GGA-PBEsol gives orthorhombic ordered Sn0.5Si0.5N (space group Ima2, orthorhombic) a mean high-frequency relative permittivity of 10.14 and a n_avg (long-wavelength limit, mean over directions) of 3.184. GGA-PBEsol gives cubic AgScKFrCl6 (space group F-43m, cubic) a mean high-frequency relative permittivity of 3.583, a n_avg (long-wavelength limit, mean over directions) of 1.893 and an optical anisotropy Δn (n_e − n_o) of 0.000.